Computed values

anisotropic Eliashberg theory in r2SCAN predicts that L21 Cu2InSc has an anisotropic Eliashberg Tc (r2SCAN) of 0.0 K.

anisotropic Eliashberg theory in r2SCAN gives Hf2Ni2Si3 (space group #63) an anisotropic Eliashberg Tc (r2SCAN) of 0.0 K.

anisotropic Eliashberg theory in r2SCAN gives BaMgZn2 (space group #62) an anisotropic Eliashberg Tc (r2SCAN) of 0.8 K.

anisotropic Eliashberg theory in r2SCAN predicts that InNZr2 MAX phase has an anisotropic Eliashberg Tc (r2SCAN) of 0.5 K.

anisotropic Eliashberg theory in r2SCAN predicts that MoRu3Y2 (space group #194) has an anisotropic Eliashberg Tc (r2SCAN) of 5.9 K.

anisotropic Eliashberg theory in r2SCAN predicts that Hf3N4Sc2 (space group #12) has an anisotropic Eliashberg Tc (r2SCAN) of 2.2 K.

As measured, CuSn (amorphous, metallic glass) has a superconducting temperature of 3 K. anisotropic Eliashberg theory in r2SCAN gives NiAs-type CuSn an anisotropic Eliashberg Tc (r2SCAN) of 0.1 K.

anisotropic Eliashberg theory in r2SCAN predicts that Ta2NbC3 (space group Immm) has an anisotropic Eliashberg Tc (r2SCAN) of 10.9 K.

anisotropic Eliashberg theory in r2SCAN gives Br2Cu3Se (space group #44) an anisotropic Eliashberg Tc (r2SCAN) of 0.0 K.

anisotropic Eliashberg theory in r2SCAN gives GeLa (space group #63) an anisotropic Eliashberg Tc (r2SCAN) of 0.9 K.

anisotropic Eliashberg theory in r2SCAN predicts that AgCaIn4 (space group #63) has an anisotropic Eliashberg Tc (r2SCAN) of 0.5 K.

anisotropic Eliashberg theory in r2SCAN predicts that DyAuTl2 (space group I4/mmm) has an anisotropic Eliashberg Tc (r2SCAN) of 1.7 K.